Simulation summary

According to r²SCAN, Y2MnO2Se2 (P-4m2) has a 4p orbital population per Se atom (occupied states) of 4.9 and a selenium 4p band centre (filled states only, valence band top at zero) of -2.18 eV.